HISS gives the (110) surface of V5Al4 [I4/mmm] (18.4 Å film) a calculated band gap of 0.00 eV.
HSE06 gives Hg_{Al} in beta-AlCo (1 in 16) a density of states within about 0.4 eV of the Fermi level of 0.183 states/eV per atom.
PBEsol+DMFT predicts that Ti2GaN [P63/mmc] has a largest lasting moment of a d shell in the paramagnet of 0.063 μB and a largest instantaneous moment of a d shell of 1.548 μB.
HSE06 predicts that V_{Y}^{0} (16-fold site) in Y-Cu-Zn compound Y3Cu7Zn2 [C2/m] (36-atom cell, from the pure elements) (remark: doubtful: it includes the strain energy of another functional's geometry) has a defect formation energy of 1.21 eV.